First-principles data

Within HSE06-D3(BJ) on r2SCAN+rVV10 geometries, a bilayer of GaSe-type Ga2SSe (Se-Ga-Ga-S from the bottom) on H-MoTe2 in AbA CbbC stacking (stacking written from the bottom layer up, anion sites capitalized, lattice mismatch fully accommodated by strain) (remark: not checked against measurements; sensitive to the layer spacing, which this method didn't relax) is found to have an energy relative to AbA BaaB stacking of 21.64 meV per unit cell.